{"formula": "orthorhombic AlScGe", "sg": "Pnma", "xc": "DFT-r2SCAN", "mean Bader basin volume (Sc) [Å³]": 12.1, "mean Bader basin volume (Al) [Å³]": 12.1, "mean Bader basin volume (Ge) [Å³]": 29.2}
{"formula": "orthorhombic Zn5PdSr2", "sg": "Cmcm", "xc": "DFT-r2SCAN", "mean Bader basin volume (Sr) [Å³]": 19.1, "mean Bader basin volume (Pd) [Å³]": 30.4, "mean Bader basin volume (Zn) [Å³]": 20.1}
{"formula": "triclinic C21H16OS", "sg": "P-1", "xc": "r²SCAN+rVV10", "mean Bader basin volume (C) [Å³]": 10.8, "mean Bader basin volume (H) [Å³]": 6.7, "mean Bader basin volume (O) [Å³]": 14.7, "mean Bader basin volume (S) [Å³]": 26.6}
{"formula": "tetragonal GaRu4Ta3", "sg": "P4/mmm", "xc": "DFT-r2SCAN", "mean Bader basin volume (Ta) [Å³]": 13.1, "mean Bader basin volume (Ru) [Å³]": 17.4, "mean Bader basin volume (Ga) [Å³]": 11.8}
{"formula": "tetragonal PtFeMn6", "sg": "P4/mmm", "xc": "DFT-r2SCAN", "mean Bader basin volume (Mn) [Å³]": 12.7, "mean Bader basin volume (Fe) [Å³]": 14.6, "mean Bader basin volume (Pt) [Å³]": 21.3}
{"formula": "monoclinic In5Zr", "sg": "Cm", "xc": "DFT-r2SCAN", "mean Bader basin volume (Zr) [Å³]": 18.9, "mean Bader basin volume (In) [Å³]": 25.2}
{"formula": "rhombohedral Sr2AgTlI6", "sg": "R3", "xc": "r²SCAN+rVV10", "mean Bader basin volume (Tl) [Å³]": 32.7, "mean Bader basin volume (Ag) [Å³]": 21.5, "mean Bader basin volume (Sr) [Å³]": 20.8, "mean Bader basin volume (I) [Å³]": 53.1}
{"formula": "orthorhombic SnAg2SbS4", "sg": "Pmn21", "xc": "r²SCAN+rVV10", "mean Bader basin volume (Ag) [Å³]": 18.2, "mean Bader basin volume (Sn) [Å³]": 18.9, "mean Bader basin volume (Sb) [Å³]": 20.0, "mean Bader basin volume (S) [Å³]": 22.8}